Computed values

[HSE06] Pd₁₃Te₃ (space group Fd3̄m, No. 227), Cl atom occupying a Te lattice site (ClTe) (site 2 of 2), 1 in 6: substitution energy E_sub = 2.29 eV
[HSE06] Ba₆PtS₅ (space group C2/m, No. 12), (010) face, 20.1 Å film: calculated band-gap energy = 2.66 eV
[HSE06] Ga₅AlN₄P₂ (space group R3, No. 146), Fe atom occupying a Ga lattice site (FeGa) (next to 4 N), 1 in 10: length of lattice vector a = 5.881 angstrom, unit cell dimension c = 16.74 angstrom, average distance from the dopant site to its 4 nearest neighbors = 2.100 angstrom, per-atom volume change ΔV/V0 = 0.333 %
[HSE06] GeBi2Te4 (space group R-3m), Sc substituting for Ge, 1 in 4: calculated widest DOS gap near the Fermi level EF = 1.119 eV, calculated HOMO-LUMO gap = 0.000 eV [expt.: undoped GeBi2Te4 (R-3m): band gap 0.2 eV (0 K)]
[PBEsol] Sc₃GeS₂ (space group P3̄m1, No. 164), Co atom occupying a Ge lattice site (CoGe), 1 in 4: D(E) averaged from about 0.4 eV below to about 0.4 eV above EF = 0.517 states/eV per atom
[revTPSS] Rb₂AuCuTe₂ (space group C2/m, No. 12), (010) face, 8.1 Å film: VBM depth below vacuum = 3.07 eV
[PBEsol] Li₂PdZnO₄ (space group P2/m, No. 10) (remark: doubtful: the gap is so narrow that the bands may be inverted): me* = 1.38 m₀
[HSE06] Ti₄Ru₅Al (space group P4/mmm, No. 123), (101) face, 6.0 Å film: workfunction = 3.46 eV